ErCuSn (P63/mmc) / r²SCAN / density of electronic states at εF 0.28 per eV per atom
Ga2AgPd2 (P4/mbm, tetragonal) / r²SCAN / unscreened Drude plasma energy 5.69 eV / lowest unscreened intraband plasma energy over electric-field directions 5.39 eV / lowest plasmon energy 12.35 eV / solar absorptance αs (opaque) 40 % / daylight transmittance of a 10 nm film 27 % / hyperbolic bandwidth 0.00 eV
CoVB3 (Cmcm, orthorhombic) / r²SCAN / elastic tensor component C44 241 GPa / elastic tensor component C55 213 GPa / elastic tensor component C66 214 GPa
Rh5HfCa2Si2 (P4/mbm, tetragonal) / r²SCAN / partial DOS of Ca 3d states at EF per eV and Ca atom 0.12 / partial DOS of Hf 5d states at EF per eV and Hf atom 0.40 / partial DOS of Rh 4d states at EF per eV and Rh atom 0.26 / partial DOS of Si 3p states at EF per eV and Si atom 0.16
V (Im-3m) / r²SCAN / mean Bader charge on vanadium atoms 0.00 e
Sn2SiSe4 (P2_1/m, monoclinic) / r2SCAN+rVV10 / first-order pressure coefficient of the electronic gap -175 meV/GPa / calculated band gap volume deformation potential 3.64 eV / calculated direct band gap deformation potential ∂Eg,dir/∂ln V 0.49 eV / bulk modulus B 20.8 GPa
GaMoTa2 (P4/mmm, tetragonal) / r²SCAN / mean Ta Bader volume 16.0 Å^3 / mean Mo Bader volume 17.7 Å^3 / mean Ga Bader volume 16.4 Å^3
NiMg6 (P-1, triclinic) / r²SCAN / nearest-neighbour bond length d(Mg–Ni) 2.64 Å